DFT results

Q: What does r2SCAN give for Ga_Sn (site 2 of 2) in O2 Sn1 in Cmmm, #65 (under -2.4% of biaxial strain in the (110) plane, 1 in 8)?
A: The calculated largest spacing between adjacent energy levels near the Fermi level is 1.765 eV and the calculated HOMO-LUMO gap is 0.000 eV.
Measurements on O2 Sn1 (P42/mnm) find a band gap of 3.6 eV (n-type).

Q: What does LDA give for a neutral S vacancy (next to 3 W) in WMoS2Te2 in P3m1 (24-atom cell)?
A: The calculated largest spacing between adjacent energy levels near the Fermi level is 0.323 eV and the calculated HOMO-LUMO gap is 0.323 eV.